Calculated properties

rev-vdW-DF2 gives the band of the Al-Si stretch of Si bonded to Al and three C (mixed with the motion of the slab's own bonds; 2 modes per cell) at the reacting site before the step SiMe3* → SiMe2* + Me* (earlier: SiMe3(NMe2) dissociates at its bond to NMe2) on bare Al(111) (1.1 nm² cell) a mean length of the stretching bonds of 2.520 Å.
PBEsol at r2SCAN's lattice gives the B-O pair (B_Ge–O_i) in zinc blende Si0.5Ge0.5 [F-43m, no. 216] (an ordered alloy, charge -1, Cs symmetry, local vibrational mode: the highest of 11, shared by the defect's B and O) a harmonic wavenumber (64-site cell, one k-point) of 1179 cm-1.